Simulation summary

AuReO4 (I41/a); LAK (remark: doubtful: it includes the strain energy of another functional's geometry); ΔH_f -1.24 eV per atom